Compound  Case  Method  Remark  Portion of the band attributable to the stated motion [%]
a-SiO2 (4.1 OH/nm²)  band of the bend of OH bonded to Si (mixed with the Si-O stretch of OH bonded to Si; motion of the slab's own bonds; one mode per cell) at the reacting site before the step O-H* + SiMe3(OEt) → O-SiMe3* + EtOH, 1.5 nm² cell  r2SCAN+rVV10  one small patch, and a learned potential made the glass; less sure, as it couples to atoms that were held  60